{"formula": "NbMoTe4", "sg": "P-6m2", "case": "wavelength: 3540, thickness: 10", "xc": "DFT (r2SCAN)", "smallest principal plasma frequency ħω_p [eV]": 0.81, "second-highest principal plasma energy divided by the highest": 1, "width of the transparency window above the lowest plasmon [eV]": 0.12, "reflectance at 3540 nm [%]": 68, "−ε1/ε2 at 3540 nm": 1.06, "lightness L*": 72}
{"formula": "NpBi3", "sg": "Pm-3m, no. 221", "xc": "DFT (r2SCAN)", "net spin moment [μ_B/atom]": 0.00}
{"formula": "ZnIn2SnO6", "sg": "R3, no. 146", "case": "temperature: 300, carriers: holes, doping: 19", "xc": "DFT (r2SCAN)", "hole mobility μh at 300 K along the second-highest-mobility axis (AMSET) [cm² V⁻¹ s⁻¹]": 4, "polar optical phonon (POP) fraction of intrinsic hole scattering at 300 K [%]": 88, "1/τ_POP (holes, pure crystal, 300 K) [per ps]": 116.5, "μp from AMSET at 300 K and 10¹⁹ holes/cm³ [cm² V⁻¹ s⁻¹]": 2, "p-type conductivity at p = 10¹⁹ cm⁻³ and 300 K (AMSET) [S/cm]": 4, "(S²σ)_max for hole doping along the highest-PF axis (AMSET, T = 300 K) [μW/(cm K²)]": 6.4}
{"formula": "YVNi2Sn2", "sg": "R3m", "case": "(11-20) surface, no spin", "xc": "DFT (r2SCAN)", "WF [eV]": 4.07}
{"formula": "Ca2Zr3O8", "sg": "C2/m, no. 12", "case": "temperature: 300, mass of: Ca, mass: 87.6", "xc": "Boltzmann equation in r²SCAN, with Ca's mass set to 87.6", "r2SCAN Boltzmann-transport lattice thermal conductivity κ_lat at 300 K, averaged over x, y and z, with the mass of one element artificially changed [W/(m·K)]": 5.88, "largest eigenvalue of κ_lat (r2SCAN, phonon BTE, T = 300 K, one element's mass altered) [W/(m·K)]": 6.80, "κ_lat along the lowest-conductivity axis (T = 300 K, BTE, r²SCAN, mass of one atomic species changed) [W/(m·K)]": 4.68, "lattice thermal conductivity anisotropy κ_max/κ_min at 300 K with one element's mass changed (BTE, r2SCAN)": 1.45, "orientationally averaged lattice thermal conductivity κl at 300 K with monoisotopic elements and mass substitution on one species (Peierls–Boltzmann equation, r2SCAN) [W/(m·K)]": 5.94, "r²SCAN BTE mode-averaged phonon linewidth normalized by frequency at 300 K with mass substitution on one element [%]": 2.14}
{"formula": "Ti8C3N4", "sg": "C2/m", "xc": "r²SCAN+rVV10", "hyperbolic bandwidth [eV]": 0.00, "chroma √(a*² + b*²)": 11, "lightness L*": 75, "a*": 4, "CIE b*": 10, "smallest principal plasma frequency ħω_p [eV]": 3.51}
{"formula": "nitrous oxide", "sg": "Pnma, no. 62", "xc": "optB86b-vdW", "volume [Å3/atom]": 15.6}
{"formula": "ZnBeS2", "sg": "R3m", "xc": "DFT (r2SCAN)", "volume [Å3/atom]": 17.0}
{"formula": "Tl2SnO3", "sg": "Pnma, no. 62", "xc": "a photodiode's simulation (drift-diffusion, with HSE06's gap and AMSET on r²SCAN's bands)", "bandwidth (BW) as a photodiode [GHz]": 2.56, "bandwidth-efficiency product [GHz]": 2.56, "saturation current density J_sat [A/cm²]": 194.0, "photodiode quantum efficiency (QE) at 193 nm [%]": 100}
{"formula": "Cu2In3", "sg": "P-3m1", "xc": "DFT (PBEsol)", "formation energy per atom [eV atom⁻¹]": 0.05}
{"formula": "YCoGa2", "sg": "Cmcm, no. 63", "xc": "DFT (r2SCAN)", "ρ_calc [g cm⁻³]": 6.92, "ΔE vs. competing phases [meV/atom]": 77, "density of states at the Fermi level [per eV per atom]": 0.56}
{"formula": "Sr5Ge2Bi", "sg": "I4/mcm, no. 140", "case": "wavelength: 633, thickness: 10", "xc": "DFT (PBEsol)", "⟨σ_abs⟩/V over the 400–700 nm band for a small sphere in H₂O [μm² per μm³]": 16.2, "⟨σ_abs⟩/V over the 700–1350 nm band for a small sphere in H₂O [μm² per μm³]": 3.64, "mean interband contribution to Im ε between 800 and 2500 nm": 9.4}
{"formula": "CaGeN2(110) surface", "sg": "I-42d, no. 122", "xc": "r²SCAN+rVV10", "ionization potential (IP) [eV]": 4.62}
{"formula": "YZrGa3", "sg": "Immm, no. 71", "xc": "DFT (r2SCAN)", "ω_max(Γ) without LO-TO splitting [1/cm]": 241, "frequency of the lowest-lying optical mode [1/cm]": 69, "frequency ω for in-phase motion of yttrium and its periodic copies [1/cm]": 134.6}
{"formula": "ZrNi4As2", "sg": "P4_2/mnm, no. 136", "xc": "DFT (r2SCAN)", "remark": "the magnetic order is undecided", "net spin moment [μ_B/atom]": 0.08}
{"formula": "Au3Al", "sg": "Pmmn, no. 59", "xc": "DFT (r2SCAN)", "current spin polarization P (majority minus minority) [%]": 0.00, "minimum plasma frequency over all directions [eV]": 6.54, "ħω_p (largest principal component) [eV]": 8.55, "resistivity–MFP product [10⁻¹⁶ Ω m²]": 10.7, "(ρλ)_min (best transport axis) [10⁻¹⁶ Ω m²]": 8.7, "product of bulk resistivity and mean free path along the least favourable axis [10⁻¹⁶ Ω m²]": 13.7}
{"formula": "Tm5Al2O2", "sg": "Imma", "case": "(001) surface", "xc": "DFT (r2SCAN)", "surface formation energy [J m-2]": 1.09}
{"formula": "SnO2", "sg": "P-3m1", "lab value": "SnO2 (rutile, P42/mnm): bulk modulus 203 GPa", "xc": "r²SCAN+rVV10", "bulk elastic modulus [GPa]": 72}
{"formula": "SrGa4Se7(001) surface", "sg": "Pmn2_1, no. 31", "xc": "r²SCAN+rVV10", "surface formation energy [J m-2]": 0.59}
{"formula": "Sc4GeTe4", "sg": "P4_1, no. 76", "xc": "r²SCAN+rVV10", "modulus of rigidity [GPa]": 36, "E-modulus [GPa]": 89}
{"formula": "Hg2SnSe4", "sg": "I-4", "xc": "r²SCAN+rVV10", "net spin moment [μ_B/atom]": 0.00}
{"formula": "Hf2ZnN(10-10) surface", "sg": "P6_3/mmc, no. 194", "xc": "r²SCAN+rVV10", "surface formation energy [J m-2]": 1.90}
{"formula": "Sc4Zn3Ga", "sg": "R-3m, no. 166", "xc": "DFT (r2SCAN)", "formation energy per atom [eV atom⁻¹]": -0.48}
{"formula": "Na2Ca3I8", "sg": "R-3m", "xc": "hybrid DFT (HSE06)", "theoretical band gap Eg [eV]": 4.94}
{"formula": "Na2ZnGeO4", "sg": "Pc, no. 7", "case": "temperature: 300, grain: 20, mass of: Ge, mass: 28.1", "xc": "Boltzmann equation in r²SCAN, with Ge's mass set to 28.1", "r2SCAN Boltzmann-transport lattice thermal conductivity κ_lat at 300 K, averaged over x, y and z, with the mass of one element artificially changed [W/(m·K)]": 6.36, "largest eigenvalue of κ_lat (r2SCAN, phonon BTE, T = 300 K, one element's mass altered) [W/(m·K)]": 7.62, "κ_lat along the lowest-conductivity axis (T = 300 K, BTE, r²SCAN, mass of one atomic species changed) [W/(m·K)]": 5.07, "lattice thermal conductivity anisotropy κ_max/κ_min at 300 K with one element's mass changed (BTE, r2SCAN)": 1.50, "orientationally averaged lattice thermal conductivity κl at 300 K with monoisotopic elements and mass substitution on one species (Peierls–Boltzmann equation, r2SCAN) [W/(m·K)]": 6.40, "r²SCAN BTE mode-averaged phonon linewidth normalized by frequency at 300 K with mass substitution on one element [%]": 2.40}
{"formula": "Ga2Ti2O7", "sg": "P-1, no. 2", "xc": "DFT (r2SCAN)", "modulus of rigidity [GPa]": 93, "E-modulus [GPa]": 244}
{"formula": "ottemannite tin sesquisulfide", "xc": "AMSET without the carriers' screening of phonons (r²SCAN's bands fitted to HSE06's, with spin-orbit coupling)", "polar optical phonon (POP) fraction of intrinsic hole scattering at 600 K [%]": 90, "best-to-worst-axis S²σ ratio at 600 K from AMSET, at the hole concentration that maximises the best-axis S²σ": 11.1, "(S²σ)_max for hole doping along the highest-PF axis (AMSET, T = 600 K) [μW/(cm K²)]": 9.5, "p-type conductivity at p = 10¹⁹ cm⁻³ and 600 K (AMSET) [S/cm]": 11, "μp from AMSET at 600 K and 10¹⁹ holes/cm³ [cm² V⁻¹ s⁻¹]": 7}
{"formula": "BaNb7O9", "sg": "P4/mmm", "xc": "anisotropic Eliashberg theory in r²SCAN", "Tc (anisotropic Eliashberg, r2SCAN, any SOC correction included) [K]": 0.1}
{"formula": "Li5Mn6O12", "sg": "P1, no. 1", "xc": "PBEsol+DMFT at 600 K with no U on the anions", "E(α = 5 μm⁻¹) in DMFT (insulator) [eV]": 2.5, "optical absorption coefficient α at λ = 633 nm (DMFT) [per μm]": 3.0, "DMFT-calculated reflectivity R at λ = 633 nm [%]": 17, "Eg (paramagnetic, DMFT optics) [eV]": 1.4, "DMFT solar absorptance of an insulating film 200 nm thick [%]": 34}
{"formula": "Ti2GaSi3", "sg": "Amm2", "xc": "DFT (r2SCAN)", "bulk elastic modulus [GPa]": 134}
{"formula": "calcite-type vanadium borate", "case": "temperature: 300", "xc": "Boltzmann equation in PET-OMat, on a structure that the potential relaxed and DFT didn't", "mean relative phonon linewidth at 300 K (BTE, machine-learning potential) [%]": 0.64, "off-diagonal fraction κOD/κL at 300 K (phonon Boltzmann transport, MLFF) [%]": 1.63, "fractional four-phonon scattering rate Γ4/Γ_tot of heat-carrying phonons at 300 K from the Boltzmann transport equation (BTE) using an ML interatomic potential [%]": 4.5, "phonon mean-free-path at a normalised accumulated thermal conductivity of 0.5 at 300 K (Peierls–Boltzmann equation, ML interatomic potential) [nm]": 39.6}
{"formula": "BaMgIn3", "sg": "I-4m2, no. 119", "xc": "DFT (r2SCAN)", "hyperbolic bandwidth [eV]": 0.00, "chroma √(a*² + b*²)": 2, "lightness L*": 80, "a*": 1, "CIE b*": -2, "smallest principal plasma frequency ħω_p [eV]": 2.86}